DFT results

* Ga<sub>3</sub>B<sub>3</sub>N<sub>5</sub>As (Cm, #8): SevenNet-l3i5+D3(BJ) (machine-learned potential) volume 11.1 Å³ per atom
* In<sub>2</sub>Ag<sub>4</sub>Cl<sub>5</sub>Br (P3m1, #156), ε<sub>biax</sub> = +2% in the (10-10) plane: PBE volume 32.8 Å³ per atom
* Cu<sub>2</sub>CdTiTe<sub>4</sub> (copper cadmium titanium telluride) (I-42m, #121), uniaxially strained by +1% along [110]: PBEsol (remark: doubtful: the gap is so narrow that the bands may be inverted) conduction-band effective mass 0.71 m₀
* TaSe<sub>2</sub> (tantalum selenide) (R-3m, #166): LDA electronic density of states near the Fermi level (within about 0.2 eV) 0.511 states/eV per atom, ⟨v<sub>F</sub>⟩ 5.523 10⁵ m/s